First-principles data

Compound & Symmetry & Case & Theory & Remark & Isotropic ²⁹Si hyperfine coupling a [MHz] & Axial ²⁹Si hyperfine coupling b (A∥ = a + 2b) [MHz] \\
\hline
diamond cubic Si & Fd$\bar{3}$m, No. 227 & pair made of C at a substitutional site and C in an interstitial position, charge -1, spin 1/2, about C2v symmetry, nucleus: Si with 4 Si at 2.34 to 2.36 Å, 5.49 Å from the atom with the most spin, mean of 4 alike & PBEsol on HSE06 geometries & the isotropic part lacks core polarization & -11.9 & -0.87 \\